First-principles data

Calculations on a sheet of MoSSe (space group R3m, no. 160) (4 layers) with r2SCAN+D3(BJ)+SOC yield a hole mass (harmonic mean over directions) of 0.777 m_e.